Computed values

| formula | case | functional | remark | result |
|---|---|---|---|---|
| amorphous oxide of In and Ga in the atomic ratio 1:5 | O atom (bonded to 1 In and 2 Ga; 3.51 Å from the defect) at an O vacancy (charge +2; the missing O was bonded to 3 Ga; nearest metals Ga at 1.7 Å, Ga at 2.1 Å, Ga at 2.2 Å, Ga at 2.5 Å and Ga at 3.3 Å) | HSE06 on r²SCAN geometries | such values missed their lab check; a learned potential made the glass; the sign means little, as η is near 1 | quadrupole coupling C_Q of ¹⁷O 4.76 MHz |
| amorphous InGaZnO_x (In/Ga/Zn molar ratio 2/3/1) | O atom (bonded to 2 In and 1 Ga at 1.86 to 2.22 Å), defect-free quenched configuration #4 | LAK on r²SCAN geometries | such values missed their lab check; a learned potential made the glass | quadrupole coupling C_Q of ¹⁷O 3.21 MHz |
| amorphous In-Zn oxide (In:Zn = 1:5) | O atom (bonded to 1 In and 3 Zn at 1.97 to 2.13 Å) (the lower in coupling of 2 such), defect-free, quenched sample 6 | r²SCAN with semicore states | such values missed their lab check; a learned potential made the glass | quadrupole coupling C_Q of ¹⁷O 2.08 MHz |
| amorphous InGaZnO_x (In/Ga/Zn molar ratio 2/1/3) | O atom (bonded to 1 In, 1 Ga and 1 Zn; to 2 In, 1 Ga and 1 Zn without the defect; 2.18 Å from the defect) at interstitial H (charge +1; as a hydroxyl; nearest metals In at 2.5 Å, In at 2.7 Å, In at 2.8 Å, Zn at 2.9 Å and Zn at 3.1 Å) | LAK on r²SCAN geometries | such values missed their lab check; a learned potential made the glass | quadrupole coupling C_Q of ¹⁷O 4.01 MHz |
| amorphous oxide of Ga and Zn in the atomic ratio 5:1 | O atom (bonded to 3 Ga; 3.98 Å from the defect) at interstitial H (charge -1; as a hydroxyl; nearest metals Zn at 2.5 Å, Ga at 2.5 Å, Zn at 2.6 Å, Ga at 2.8 Å and Ga at 3.0 Å) | DFT-r2SCAN | such values missed their lab check; a learned potential made the glass; metals trap two of the electrons | quadrupole coupling C_Q of ¹⁷O 5.39 MHz; field-gradient asymmetry η 0.08 |
| amorphous InGaZnO_x (In/Ga/Zn molar ratio 4/1/1) | O atom (bonded to 1 In, 1 Ga and 1 Zn; to 1 In, 2 Ga and 1 Zn without the defect; 2.37 Å from the defect) at an O vacancy (charge +2; the missing O was bonded to 2 In, 1 Ga and 1 Zn; nearest metals Zn at 2.2 Å, Ga at 2.3 Å, In at 2.5 Å, In at 2.5 Å and Ga at 3.2 Å) | HSE06 on r²SCAN geometries | such values missed their lab check; a learned potential made the glass; includes a lasting rearrangement of the glass | quadrupole coupling C_Q of ¹⁷O 3.60 MHz |
| amorphous oxide of In and Ga in the atomic ratio 1:2 | O atom (bonded to 2 In and 1 Ga; 2.93 Å from the defect) at an O vacancy with two H 3.5 and 4.1 Å away (charge 0; as two H on metals; the missing O was bonded to 1 In and 2 Ga; the metals nearest to the vacant site are Ga at 2.0 Å, In at 2.0 Å, Ga at 2.3 Å, In at 3.0 Å and In at 3.5 Å) | DFT-r2SCAN | such values missed their lab check; a learned potential made the glass | quadrupole coupling C_Q of ¹⁷O 6.37 MHz; field-gradient asymmetry η 0.21 |
| amorphous oxide of In and Ga in the atomic ratio 1:1 | O atom (bonded to 1 In and 2 Ga at 1.88 to 2.17 Å), defect-free quenched configuration #6 | r²SCAN with semicore states | such values missed their lab check; a learned potential made the glass | quadrupole coupling C_Q of ¹⁷O 3.08 MHz |